1. Na3MgRu2O6 (space group P-1): HSE06 largest absolute integrated magnetization in any Ru atomic sphere 0.31 μB